1. fluorite-type RaF₂ (311) surface, slab thickness = 9.5 Å: mBEEF theoretical direct band gap 5.216 eV
2. Hf₂ZrTiSe₈ (#3), atomically thin sheet, 2 layers thick: r2SCAN+D3(BJ) theoretical direct band gap 0.467 eV